Calculated properties

According to GGA-PBEsol, a film with its surfaces parallel to the (110) planes of CaSnO₃ (calcium tin oxide) (about 12 Å thick (on the ordered crystal's own axes)) has an a-axis lattice constant of 5.394 Å, a unit-cell edge length b of 7.526 Å, a mean nearest-neighbour (NN) spacing of 2.078 Å and a thickness excluding van der Waals radii of 10.85 Å.